amorphous GaZnO_x (Ga/Zn = 1/2), O atom (bonded to 1 Ga and 3 Zn; 2.87 Å from the defect) at interstitial H (charge +1; as a hydroxyl; nearest metals Zn at 2.5 Å, Zn at 2.5 Å, Zn at 2.5 Å, Zn at 2.8 Å and Zn at 2.8 Å) by r2SCAN (remark: not checked against measurements; a learned potential made the glass; without the cell's charged background, about 0.2 eV higher per unit of positive charge; with the core hole its sign may differ) => initial-state O 1s binding energy relative to the average for oxygen in the defect-free film 0.36 eV, initial-state ΔBE(O 1s) vs. the same atom without the defect -0.09 eV
amorphous InGaZnO4, Zn atom (neighbours O at 1.95, 1.96, 2.04 and 2.10 Å; nearest metal Zn at 2.89 Å; 2.23 Å from the defect) at an O vacancy (charge +2; the missing O was bonded to 1 In, 1 Ga and 2 Zn; nearest metals Zn at 2.2 Å, Zn at 2.4 Å, Ga at 2.5 Å, In at 2.6 Å and Ga at 3.5 Å) by HSE06 ΔSCF on r²SCAN geometries (remark: not checked against measurements; a learned potential made the glass; without the cell's charged background, about 0.2 eV higher per unit of positive charge) => E$_{B}$(Zn 2p) − ⟨E$_{B}$(Zn 2p, defect-free film)⟩ 0.56 eV